[r2SCAN+rVV10] thortveitite-type Sc₂Ge₂O₇, substitutional vanadium on the Ge site, 1 in 6 (remark: doubtful: it includes the strain energy of another functional's geometry): ΔE_sub = -2.06 eV